First-principles data

Ba4Zr2SnPbO12 (I4/mmm) by DFT (PBE) → conduction-band effective mass 0.26 m0
skippenite (Bi2Se2Te) by PBE+D3(BJ) → conduction-band effective mass 0.12 m0